DFT results

crystal & system & functional & remark & thermochemical threshold energy at 0 K [eV] \\
\hline
process e⁻ + MoCl(NH$_{2}$) → MoCl⁻ + NH$_{2}$ (DEA, gas phase) & - & ωB97M-V//ωB97X-D3(BJ) & not checked against measurements; a ground state's spin is unsure & 2.24 \\
gas-phase dissociative ionization e⁻ + ZnF(acac) → ZnF⁺ + acac + 2 e⁻ & acac: acetylacetonato & B2GP-PLYP-D3(BJ)//ωB97X-D3(BJ) & not checked against measurements & 13.62 \\
dissociative ionization of gaseous Fe(C$_{2}$H$_{4}$)(CO)$_{3}$ by electron impact to give Fe(CO)$_{3}$ + C$_{2}$H$_{4}$⁺ + 2 e⁻ & - & ωB97M-V//ωB97X-D3(BJ) & not checked against measurements; a ground state's spin is unsure & 11.35 \\
gas-phase ion-pair formation e⁻ + GaMe(OMe) → GaMe⁺ + OCH3⁻ + e⁻ & - & r2SCAN-D4//ωB97X-D3(BJ) & not checked against measurements & 8.69 \\
SiClI⁺ + H + 2e⁻ channel in electron ionization of gaseous SiHClI & - & PBE0-D3(BJ)//ωB97X-D3(BJ) & not checked against measurements & 11.07 \\
CF$_{2}$Cl⁺ + I + 2e⁻ channel in electron ionization of gaseous CF$_{2}$ClI & - & CCSD(T)//ωB97X-D3(BJ) & - & 10.56 \\
the gas-phase ion-pair formation e⁻ + AsOCl2 → AsCl2⁺ + O⁻ + e⁻ & - & CCSD(T)//ωB97X-D3(BJ) & not checked against measurements & 10.52 \\
gas-phase ion-pair dissociation e⁻ + RhFCl$_{2}$ → RhFCl⁺ + Cl⁻ + e⁻ & - & CCSD(T)//ωB97X-D3(BJ) & not checked against measurements; a ground state's spin is unsure & 9.05 \\
the gas-phase dissociative ionization e⁻ + AlH2(hmds) → AlH2⁺ + hmds + 2 e⁻ & hmds: bis(trimethylsilyl)amido & ωB97M-V//ωB97X-D3(BJ) & not checked against measurements & 11.82 \\
the gas-phase dissociative ionization e⁻ + Hdmap → (CH3)2NCH2CHCH3 + OH⁺ + 2 e⁻ & parent molecule: 1-dimethylamino-2-propanol & PBE0-D3(BJ)//ωB97X-D3(BJ) & - & 16.92 \\
reaction ZrCl(OH)$_{2}$(g) + e⁻ → Zr(OH)$_{2}$(g) + Cl⁻(g) & - & B2GP-PLYP-D3(BJ)//ωB97X-D3(BJ) & not checked against measurements; a ground state's spin is unsure & 1.98 \\
the gas-phase dissociative electron attachment e⁻ + C2F5CH2OH → CF3CF2CH2O + H⁻ & parent molecule: 2,2,3,3,3-pentafluoro-1-propanol & r2SCAN-D4//ωB97X-D3(BJ) & not checked against measurements & 3.59 \\